DFT results

At the r2SCAN meta-GGA level, PbFCl-type CaBrF in P4/nmm shows a ρ_calc of 3.71 g/cc, an energy relative to competing phases of -24 meV atom⁻¹ and an energy of cohesion of 4.73 eV per atom.
According to r2SCAN meta-GGA, BiGaO3 in No. 161 has an atomic volume of 12 A^3/atom.
According to r2SCAN meta-GGA, Ca2VPt7P3 in No. 119 has an E_form of -0.9 eV per atom.
According to HSE06 hybrid DFT, tetragonal BaTiO3 has a theoretical min. direct gap of 3.77 eV. Experimentally, BaTiO3 (P4mm) has a smallest direct gap of 3.05 eV (tetragonal, single crystal, 298 K, from k^2 extrapolation, optical absorption edge).
According to HSE06 hybrid DFT, Nb5N6 in No. 193 has a theoretical E_g of 0.0 eV.
At the r2SCAN+rVV10 level, La5Pb2Sn2 in No. 64 shows a ρ_calc of 7.37 g/cc, an energy relative to competing phases of -2 meV atom⁻¹, an energy of cohesion of 4.70 eV per atom and a density of states at the Fermi level of 0.43 per eV per atom.
According to r2SCAN meta-GGA, the eta-Ti4Ni2O(110) surface has a specific surface energy of 2.5 J m⁻².
At the the study of a defect (r2SCAN+rVV10, against HSE06's band edges) level, interstitial F in As2Te2S in R-3m shows a mid-gap defect formation energy in the most favourable chemical-potential limit of 1.00 eV and an energy to form the interstitial from its elemental reservoir at a mid-gap Fermi level of -2.06 eV.
According to r2SCAN meta-GGA, VMo2O6 in No. 136 has an elongation of the equilibrium morphology of 1.27, a flatness of the equilibrium crystal shape of 1, an average surface energy γ_avg of the Wulff particle of 1.06 J m⁻², a nanoparticle formation energy (size 5 nm) of -2.171 eV per atom and a contribution of {001} to the surface area of the equilibrium crystal shape (ECS) of 0.0 %.
According to r2SCAN+rVV10, PbBi2TeSe3 in No. 11 has a net magnetization of 0.0 μ_B/atom.
At the G0W0@r2SCAN level, SrCaSn in Pnma (atoms: as cut, against: InP) shows a bandgap calculated with G0W0 of 0.76 eV.
According to GGA-PBEsol, Ti8ON3 in No. 12 has an E_form of -1.5 eV per atom.
According to r2SCAN+rVV10, ZnIn2SnO6 in No. 146 has a ρ_calc of 7.09 g/cc, an energy relative to competing phases of 33 meV atom⁻¹ and an energy of cohesion of 4.59 eV per atom.
According to r2SCAN+rVV10, Ag2ZnIn2S5 in No. 8 has an atomic volume of 23 A^3/atom.
At the r2SCAN meta-GGA level, Li2HfO3 in No. 15 shows an atomic volume of 10 A^3/atom.
According to r2SCAN+U, TmV3O9 in C2/c (remark: 4f levels left out) has a theoretical min. direct gap of 3.19 eV and a bandgap calculated with spin–orbit coupling (SOC) of 3.16 eV.